DFT results

[HSE] Fr4USe4 [I-42m]: calculated band gap E_g = 2.8 eV
[r²SCAN] In2IrSr2 [C2/m, #12]: imaginary part of the interband dielectric function at 3 eV = 7.7, imaginary part of the interband dielectric function at 5 eV = 3.6
[r²SCAN] PaNaK2O4 [P2/m, #10]: O 2p electron count per atom (filled states) = 4.9, band center ε_2p − E_VBM of occupied O states = -1.68 eV
[r²SCAN] ThK5F9 [Cmc21, #36]: F 2p electron count per atom (filled states) = 5.7, band center ε_2p − E_VBM of occupied F states = -1.28 eV
[r²SCAN] YEuLiSe3 [C2/m, #12]: net spin moment = 0.0 μ_B/atom
[r2SCAN+U] V4FeCuO12 [C2, #5]: C46 = -1.2 GPa
[HSE] AgYO3 [Pbcm, #57]: calculated band gap E_g = 3.0 eV
[r²SCAN] Ga2RuNiCa [I-4m2, #119]: N(E_F) = 0.25 per eV per atom